## Sb2Sc3Te, thin film exposing the (010) face, thickness ≈ 12 Å, indexed as {110} in the underlying cubic cell
DFT-PBEsol results
lattice constant a: 4.105 Å
lattice constant b: 7.104 Å
mean distance to the nearest neighbour: 2.864 Å
height between the outermost atoms: 10.68 Å